{"formula": "gaseous Zn(NEtMe)", "case": "name: (ethylmethylamido)zinc", "xc": "B2GP-PLYP-D3(BJ)//ωB97X-D3(BJ)", "remark": "not checked against measurements", "vertical IE [eV]": 7.41, "EA_v [eV]": 1.07, "electron affinity E(optimized neutral) − E(optimized anion) [eV]": 1.31, "vertical detachment energy (VDE) of the anion [eV]": 1.58}
{"formula": "gaseous Rh(acac)(NH2)2", "case": "acac: acetylacetonate", "xc": "PW6B95-D3(BJ)//ωB97X-D3(BJ)", "remark": "the singlet is spin-contaminated, so the true gap may be twice this", "spin-state splitting (singlet minus triplet) [kJ mol⁻¹]": 17.6}
{"formula": "TiN(111), with a full layer of NH in the places of the next N", "case": "reaction N-H* + HfCl4 → N-HfCl3* + HCl, 0.93 nm² cell, gas at 10 Pa", "xc": "transition-state theory on r²SCAN+rVV10", "remark": "this method missed its lab check on sticking probabilities", "log10 of net reaction events per site per second at 150 °C, disregarding competing reactions": 4.2, "log10 of net reaction events per site per second at 250 °C, disregarding competing reactions": 4.1, "log10 of net reaction events per site per second at 350 °C, disregarding competing reactions": 4.1, "log10 of net reaction events per site per second at 450 °C, disregarding competing reactions": 4.0}
{"formula": "Al/Ru-terminated RuAl(110) with one Ru atom 2.1 Å below the surface replaced by C", "case": "C shifts off the site during geometry optimization", "xc": "rev-vdW-DF2", "remark": "this method missed its lab check on pure metals", "substitutional defect formation energy (μ_C from gaseous CH4 minus 2 H2, μ_Ru from bulk solid Ru) [eV]": 2.94, "E_segr from a like site at 4.2 Å depth to this site (negative if exothermic) [eV]": -0.96}
{"formula": "bare Ru(0001)", "case": "C atom (in C4H10NSi; bonded to 3 H and C) of reacted SiH3(NEt2) (split into C4H10NSi (on Ru) and 3 × H (on Ru)), coverage 0.99 per nm²", "xc": "r²SCAN ΔSCF on r²SCAN+rVV10 geometries", "remark": "not checked against measurements; other products may be lower; the hole is probably overscreened in this small cell; a charge-transfer final state, so the main line may lie higher", "core-level C 1s binding-energy shift (relative to C bonded to 3 H and C in gaseous SiH3(NEt2), after adding the adsorbate-free surface's work function) [eV]": -0.36, "final-state (screening) part of the C 1s shift (relative to C bonded to 3 H and C in gaseous SiH3(NEt2), after adding the adsorbate-free surface's work function) [eV]": -1.62}
{"formula": "the aqueous cleavage of the Zr-O bond of Zr(OH)3-OSi(OH)3 (a cluster model of a silicate of Zr) by H2O2 (keeping its O-O bond)", "case": "3 further explicit waters, etchant at 1 mol/L, a path on which the metal first binds the new group", "xc": "r²SCAN-D4/SMD//B3LYP-D4", "remark": "this method missed its lab check; includes the metal's uptake of water; the metal may hold too few waters; forms with a further bridge, which can be much lower, were left out", "reactant-complex free energy at 25 °C, referenced to the free reactants [kJ mol⁻¹]": -23.2, "Gibbs free energy of the first transition state (Zr-O bond formation) relative to the separated reactants at 25 °C [kJ mol⁻¹]": -15.9, "free-energy difference at 25 °C (first intermediate, with the bond intact and a non-water entering group attached to the metal, minus separated reactants) [kJ mol⁻¹]": -36.6, "Gibbs free energy change from the isolated reactants to the second transition state (involving 3 H transfers) at 25 °C [kJ mol⁻¹]": -22.5, "ΔG(separated reactants → Int2) at 25 °C, with the bond still intact and a new ligand other than water on the metal [kJ mol⁻¹]": -55.2, "G_rel of TS3 (forming Zr···O bond, 2 H transfers, zero at separated reactants, 25 °C) [kJ mol⁻¹]": -37.8}
{"formula": "reaction SeOF3(g) + e⁻ → SeF3⁺(g) + O⁻(g) + e⁻", "xc": "PBE0-D3(BJ)//ωB97X-D3(BJ)", "remark": "not checked against measurements", "thermodynamic threshold energy at 0 K [eV]": 10.15}
{"formula": "CdF2 (111) surface", "case": "reaction Cd* + 2 F* + CH3COOH(g) → Cd vacancy + CdF(CH3COO)(g) + HF(g) at a top Cd atom (originally bonded to 7 F), A = 1.50 nm² per surface cell", "xc": "rev-vdW-DF2//r²SCAN+rVV10", "remark": "r2SCAN+rVV10 missed its lab check on which materials etch", "ΔE_rxn per atom removed (overall reaction) [eV]": 3.51}